Computed values

* Al$_4$Pt$_2$Cr in R-3m, no. 166: vdW-DF2 average DOS within approximately ±0.4 eV of the Fermi level 0.219 states/eV per atom, largest atomic spin magnetic moment 2.805 μB
* Ru2NiRhAl2 in P4mm, at 5 GPa: GGA-PBEsol average DOS within approximately ±0.4 eV of the Fermi level 0.845 states/eV per atom
* Ni$_2$Ba$_3$O$_6$ in I4/mmm, no. 139: r²SCAN average DOS within approximately ±0.4 eV of the Fermi level 0.541 states/eV per atom, degree of spin polarisation around E$_F$ 26.71 %, largest atomic spin magnetic moment 0.962 μB
* Pt$_9$Zr$_2$Mg in P4/mmm, no. 123, (110) biaxial strain, ε$_∥$ = +2%, ε$_⊥$ = 0: GGA-PBEsol average DOS within approximately ±0.4 eV of the Fermi level 0.561 states/eV per atom, strain energy 20.06 meV/atom, avg. in-plane stress (+ = tension) 9.691 GPa
* Pt$_2$Co in I4$_1$/amd, no. 141, collinear AFM, moments changing sign from one (110) plane to the next: r²SCAN average DOS within approximately ±0.4 eV of the Fermi level 1.495 states/eV per atom, largest atomic spin magnetic moment 2.188 μB, total energy with respect to the ferromagnetically initialised solution 382.3 meV per Co atom
* pyrochlore lead metastannate, external pressure of 4 GPa: GGA-PBEsol average DOS within approximately ±0.4 eV of the Fermi level 0.572 states/eV per atom
* Cd$_5$SnSe$_5$Te in P2/m, no. 10, external pressure of 3 GPa: HSE06 average DOS within approximately ±0.4 eV of the Fermi level 0.082 states/eV per atom
* Pt$_2$Sn$_2$TaSe$_{10}$ in P-3m1, no. 164, +1.6% axial strain along [1-100] at fixed cross-section: LDA average DOS within approximately ±0.4 eV of the Fermi level 0.242 states/eV per atom
* Ga$_3$AlPt$_4$Mg$_2$ in Pmm2, no. 25: BEEF-vdW average DOS within approximately ±0.4 eV of the Fermi level 0.350 states/eV per atom
* Mo$_7$W$_5$ in P2/m, no. 10: r²SCAN (remark: doubtful) average DOS within approximately ±0.4 eV of the Fermi level 0.499 states/eV per atom
* Pt$_4$MoS$_6$Se$_4$ in P3m1, no. 156: OFR2 average DOS within approximately ±0.4 eV of the Fermi level 0.247 states/eV per atom
* WCrN$_2$ in Cm, no. 8, -0.75% equibiaxial strain in (001): TM average DOS within approximately ±0.4 eV of the Fermi level 0.424 states/eV per atom, largest atomic spin magnetic moment 2.317 μB
* Ta5W3N6 in C2/m: GGA-PBEsol average DOS within approximately ±0.4 eV of the Fermi level 0.382 states/eV per atom
* Pd$_2$TeSe$_3$ in Pc, no. 7: r²SCAN average DOS within approximately ±0.4 eV of the Fermi level 0.567 states/eV per atom
* Bi2SbS4 in Imma: r2SCAN+SOC average DOS within approximately ±0.4 eV of the Fermi level 0.307 states/eV per atom
* NiFe$_2$B in Pnma, no. 62, [001]–[100] shear strain: +4.5%: LDA average DOS within approximately ±0.4 eV of the Fermi level 0.787 states/eV per atom, degree of spin polarisation around E$_F$ -27.66 %, largest atomic spin magnetic moment 2.080 μB